{"formula": "cluster of 6 Pd atoms on W(110) precovered with 0.5 ML of O at threefold sites in a (2×1) pattern", "case": "most stable cluster geometry obtained, surface reaction not included", "xc": "RPBE", "remark": "the same calculation in r2SCAN+rVV10 missed its lab check; a larger cell may hold a lower, longer shape; this method wrongly makes the bulk metal magnetic; the flat form isn't level", "E/atom above the bulk metal [eV]": 0.30}
{"formula": "Pt_6 cluster on β-Si3N4(10-10) with 4.5 NH2 and 4.5 NH groups per nm²", "case": "most stable cluster geometry obtained, surface reaction not included", "xc": "rev-vdW-DF2", "remark": "the same calculation in r2SCAN+rVV10 missed its lab check; a lower flat form between the capping groups may have been missed; rests on an intact structure that is metastable against reacting with the surface; the flat form isn't level", "E/atom above the bulk metal [eV]": 1.61, "dissociation energy into adsorbed 4-atom and 2-atom clusters [eV]": 2.84, "dissociation energy into adsorbed 3-atom and 3-atom clusters [eV]": 2.00}
{"formula": "a 2-atom Pd cluster on α-cristobalite SiO2(101) with 4.9 F per nm²", "case": "lowest form found, unreacted with the surface", "xc": "r²SCAN+rVV10", "remark": "this method missed its lab check; this method wrongly makes the bulk metal magnetic", "E/atom above the bulk metal [eV]": 3.13}
{"formula": "Re_2 on H-terminated Si(100)-(2×1), one H per dimer atom", "case": "best structure found, including reacted configurations", "xc": "r²SCAN+rVV10", "remark": "this method missed its lab check; it reacts with the surface, and a lower structure may well be missing", "E/atom above the bulk metal [eV]": 2.60, "average binding energy per atom of the supported cluster, free-atom reference (positive = bound) [eV]": 5.36}
{"formula": "a 3-atom Pt cluster on Mo(110), with half a layer of O in threefold hollows (2×1)", "case": "lowest form found, including any reaction with the surface", "xc": "PBEsol", "remark": "the same calculation in r2SCAN+rVV10 missed its lab check; it reacts with the surface, and a lower structure may well be missing", "E/atom above the bulk metal [eV]": 0.00}
{"formula": "a 3-atom Cu cluster on bare IrO2(110)", "case": "lowest form found, unreacted with the surface", "xc": "r²SCAN+rVV10", "remark": "this method missed its lab check; the thin slab distorts", "E/atom above the bulk metal [eV]": 0.41, "average binding energy per atom of the supported cluster, free-atom reference (positive = bound) [eV]": 3.73}
{"formula": "supported Al_2 cluster on 1L SnS2 (1T polytype)", "case": "most stable cluster geometry obtained, surface reaction not included", "xc": "PBEsol", "remark": "the same calculation in r2SCAN+rVV10 missed its lab check; rests on an intact structure that is metastable against reacting with the surface", "E/atom above the bulk metal [eV]": 0.93, "average binding energy per atom of the supported cluster, free-atom reference (positive = bound) [eV]": 2.88}
{"formula": "a 3-atom Pd cluster on Pt(111)", "case": "lowest form found, unreacted with the surface", "xc": "RPBE", "remark": "the same calculation in r2SCAN+rVV10 missed its lab check; this method wrongly makes the bulk metal magnetic", "E/atom above the bulk metal [eV]": 0.32}